Calculations on ScBiSr2O6 (P2_1/c) with r2SCAN+rVV10 yield an E_f of -2.8 eV/atom.
With r²SCAN, we obtain for Pd7YAs2(103) (I4/mmm) a surface energy σ of 1.2 J m-2.